Calculated properties

| Formula | Case | Theory | Remark | Result |
|---|---|---|---|---|
| monoclinic HfO₂(1̄11) hydroxylated to 2.3 bridged and 2.3 terminal OH groups/nm² | O atom (in C5MoO5; bonded to C; O-C 1.14 Å; one of 2 alike) of the adsorbed product of the step Mo(CO)6 → Mo(CO)5* + CO, surface concentration Γ = 0.76 nm⁻² | r2SCAN ΔSCF on r2SCAN+rVV10 geometries | its lab check passed, but had no case like this; the product may have lower forms | O 1s BE (vs. E_vac of the adsorbate-free surface, one-point calibration to experiment) 538.64 eV; O 1s binding energy shift relative to the substrate peak 3.44 eV; O 1s CLS in the initial-state approximation, relative to the substrate peak 2.78 eV; O 1s XPS shift due to final-state effects, measured from the substrate's own peak 0.66 eV |
| *HCOOH → *HCOO + *H on Mo(110) predosed with fluorine to 7.1 atoms nm⁻² | 1.12 nm² of surface per periodic cell | optB88-vdW//rev-vdW-DF2 | the same calculation in rev-vdW-DF2 missed its lab check on clean surfaces' barriers; the layer rearranges into a higher form than its reference, and a lower one may exist; further bonds break past the saddle | forward activation barrier from the adsorbed reactant 0.78 eV; reverse activation barrier from the separately adsorbed products 1.55 eV; E_TS(covered) − E_TS(clean), both relative to the gas phase 0.49 eV |